| crystal | symmetry | system | theory | average distance between the defect O atom and 3 neighboring Mo atoms [angstrom] |
|---|---|---|---|---|
| 2H-MoS2 | P63/mmc | O on S's site next to Se on S's site, 2H polytype, at the measured lattice, charge 0, C1 symmetry | RPBE | 2.078 |